Calculations on a Bi-on-Ge substitution (Bi$_\text{Ge}$) (site 2 of 6) in Ge$_{6}$PbSi$_{5}$ in P3m1, #156 (substituted fraction x = 1/18) with DFT (PBE) yield a ΔE$_{sub}$ of 1.26 eV.
With r2SCAN meta-GGA, we obtain for a W-on-Ta substitution (W$_\text{Ta}$) in O$_{5}$Ta$_{2}$ in Cmmm, #65 (substituted fraction x = 1/8) (remark: doubtful: it includes the strain energy of another functional's geometry) a ΔE$_{sub}$ of 3.60 eV.
With DFT (PBE), we obtain for a Cd-on-In substitution (Cd$_\text{In}$) (next to 1 P and 3 Sb) in In$_{3}$PSb$_{2}$ in P3m1, #156 (substituted fraction x = 1/12) a ΔE$_{sub}$ of 0.41 eV.
Calculations on a Hg-on-Au substitution (Hg$_\text{Au}$) in AuPt in P$\bar{6}$m2, #187 (substituted fraction x = 1/18) with r2SCAN meta-GGA yield a ΔE$_{sub}$ of -0.10 eV.
Calculations on a Hg-on-Cd substitution (Hg$_\text{Cd}$) in rock-salt CdS in Fm$\bar{3}$m, #225 (substituted fraction x = 1/16) with DFT (PBE) (remark: doubtful: it includes the strain energy of another functional's geometry) yield a ΔE$_{sub}$ of 1.21 eV.
Calculations on an Al-on-Si substitution (Al$_\text{Si}$) in Cr$_{3}$Si in Pm$\bar{3}$n, #223 (substituted fraction x = 1/8) with MACE-MPA-0 (machine-learned potential) yield a ΔE$_{sub}$ of 1.10 eV.
With WC, we obtain for an Ag-on-Co substitution (Ag$_\text{Co}$) in CoO$_{2}$Pt delafossite (substituted fraction x = 1/7) (remark: doubtful: it includes the strain energy of another functional's geometry) a ΔE$_{sub}$ of 4.42 eV.
Calculations on Sc substituting for Y in LaYAl2O6 in R32 (1 in 4) with DFT-LDA (remark: doubtful: it includes the strain energy of another functional's geometry) yield a ΔE$_{sub}$ of 1.19 eV.